First-principles data

Compound	Functional	Work of separation [J/m²]	Shortest distance across [Å]	Interface dipole [eV]
trigonal CaMg2Bi2 (0001) deposited on hexagonal MoTe2 (0001)	r²SCAN+rVV10	0.385	3.05	-0.335